Simulation summary

With r²SCAN, we obtain for niobium interstitial in amorphous W2C (optimized from starting points in the largest free-volume pockets, avg. over sites) (remark: a learned potential made the glass) a Bader charge of Nb at its equilibrium site of 1.27 e, a volume enclosed by the zero-flux surfaces around Nb at its equilibrium site of 12.8 Å^3, a magnetic moment of Nb at rest of 0 Bohr magnetons and a d_min(Nb–X) at rest, X = any neighbouring atom of 2.17 angstrom.